Computed values

We ran RPBE on a lone copper adatom at a close-packed step on Cu(100) whose edge has indium in every second site (remark: the same calculation in r2SCAN+rVV10 missed its lab check on barriers; the adatom is metastable, as it's lower once it enters or rearranges the surface; it may sink or react before it hops; the added element's arrangement is assumed) and found that its E_a for hopping on the upper terrace is 0.510 eV, its edge-diffusion activation barrier at the lower step edge (hop mechanism) is 0.379 eV, its energy barrier for an adatom at the upper step edge to hop down to the lower terrace is 0.548 eV, its Ehrlich–Schwoebel barrier for hopping (step-descent saddle energy minus terrace saddle energy) is 0.094 eV, its energy barrier for an adatom at the upper step edge to descend by exchange with a step-edge atom is 0.171 eV and its additional step-edge barrier for exchange descent, taken as descent saddle energy minus terrace saddle energy is -0.284 eV.